Simulation summary

## MnMgN2 [Pna2_1], no spin
DFT (r2SCAN) results
volume: 11 Å³ per atom